Simulation summary

monoclinic Mo4S3Se4Te in Pm, ε_[010] = +1%, uniaxial by GFN1-xTB (tight binding) (remark: doubtful: it relaxed to a cell whose proportions differ from the given one's by over 8%) → elastic strain energy 0.718 meV/atom, uniaxial stress (tension positive) 1.211 GPa
Co10Pd5Ni in Pm, +2% uniaxial strain along [001] by SevenNet-0 (machine-learned potential) → elastic strain energy 2.888 meV/atom, uniaxial stress (tension positive) 3.615 GPa
In5Sb3As2 in I-4m2, -0.75% biaxial strain in the (001) plane by vdW-DF2 (remark: doubtful) → elastic strain energy 0.575 meV/atom
Li2TaNbS6 in R3, +2% biaxial strain in the (0001) plane by PET-OMat-S (machine-learned potential) → elastic strain energy 4.463 meV/atom, direction-averaged in-plane stress σ_ip (positive for tension) 1.831 GPa
HfTi3N4 in R-3m, +2% uniaxial strain along [0001], other dimensions held by PET-MAD-S 1.6 (machine-learned potential) → elastic strain energy 4.927 meV/atom, uniaxial stress (tension positive) 7.731 GPa
wurtzite aluminum phosphide in P63mc, ε_[11-20] = +1%, uniaxial by DFT-LDA → elastic strain energy 0.807 meV/atom, uniaxial stress (tension positive) 1.288 GPa
monoclinic H4SnN2F2 in C2/m, +2.25% shear, axes [001] and [010] by r2SCAN+D3(BJ) → elastic strain energy 0.107 meV/atom, shearing stress (τ) 0.180 GPa
paraelectric lithium niobate in R-3c, (11-20) biaxial strain, ε = +0.5% by PET-OMat-S (machine-learned potential) → elastic strain energy 0.520 meV/atom, direction-averaged in-plane stress σ_ip (positive for tension) 1.480 GPa
trigonal HgZn3S3Se in P3m1, uniaxial [1-100] strain of +3%, laterally clamped by Stillinger-Weber (force field) → elastic strain energy 7.497 meV/atom, uniaxial stress (tension positive) 3.640 GPa
W3S4Se2, sheet, +1.5% uniaxial strain along a shortest lattice vector by GFN1-xTB (tight binding) → elastic strain energy 2.245 meV/atom, 2D uniaxial stress σ (positive in tension) 1.555 N/m
tetragonal MgPbO2 in P4/nmm, ε_[001] = +1.6%, uniaxial by GGA-PBEsol → elastic strain energy 0.069 meV/atom, uniaxial stress (tension positive) 0.332 GPa
ScBiSb2Te6, sheet, +1.5% biaxial strain in its plane by CHGNet 0.3.0 (machine-learned potential) → elastic strain energy 0.987 meV/atom, mean in-plane 2D stress (positive = tensile) 0.308 N/m
rhombohedral GaInO3 in R3c, (0001) biaxial strain, ε = -1.5% by GGA-PBE → elastic strain energy 6.280 meV/atom, direction-averaged in-plane stress σ_ip (positive for tension) -5.657 GPa
monoclinic Mn2STe in Pm, ε_[100] = -0.75%, uniaxial by PET-OMat-S (machine-learned potential) (remark: doubtful: it relaxed to a cell whose proportions differ from the given one's by over 8%) → elastic strain energy 0.127 meV/atom, uniaxial stress (tension positive) -0.214 GPa
monoclinic Ga2AlPAs2 in Cm, (001) biaxial strain, ε = -2% by GFN1-xTB (tight binding) → elastic strain energy 6.351 meV/atom, direction-averaged in-plane stress σ_ip (positive for tension) -2.303 GPa
monoclinic In3Ga2As5 in Cm, (100) biaxial strain, ε = -1% by DFT-LDA → elastic strain energy 1.959 meV/atom, direction-averaged in-plane stress σ_ip (positive for tension) -1.248 GPa
monoclinic Hf3Zr2TiN6 in C2/m, uniaxial [001] strain of +3.6%, laterally clamped by PET-OMAD-S (machine-learned potential) → elastic strain energy 18.29 meV/atom, uniaxial stress (tension positive) 13.87 GPa
monoclinic PtPdNi2Si4 in Pm, (100) biaxial strain, ε = -1.2% by PET-OMat-S (machine-learned potential) → elastic strain energy 2.687 meV/atom, direction-averaged in-plane stress σ_ip (positive for tension) -2.615 GPa
tetragonal Y2ScInN4 in I4/mmm, (110) biaxial strain, ε = +1% by PET-OMAD-S+D3(BJ) (machine-learned potential) → elastic strain energy 2.761 meV/atom, direction-averaged in-plane stress σ_ip (positive for tension) 3.461 GPa
rock-salt hafnium nitride in Fm-3m, (111) biaxial strain, ε = +2.4% by PET-OMat-S (machine-learned potential) → elastic strain energy 16.44 meV/atom, direction-averaged in-plane stress σ_ip (positive for tension) 9.370 GPa
wurtzite gallium nitride in P63mc, (0001) biaxial strain, ε = +0.5% by r²SCAN → elastic strain energy 0.802 meV/atom, direction-averaged in-plane stress σ_ip (positive for tension) 2.266 GPa
Mg10AlAs in Amm2, -2.4% uniaxial strain along [010] by MACE-MPA-0 (machine-learned potential) → elastic strain energy 1.308 meV/atom, uniaxial stress (tension positive) -0.882 GPa
tetragonal niobium arsenide in I41md, ε_[100] = +3%, uniaxial by PET-OMat-S+D3(BJ) (machine-learned potential) → elastic strain energy 8.256 meV/atom, uniaxial stress (tension positive) 5.209 GPa
monoclinic Ti2GeSi3 in C2, +0.75% shear, axes [100] and [010] by SevenNet-0 (machine-learned potential) → elastic strain energy 0.134 meV/atom, shearing stress (τ) 0.388 GPa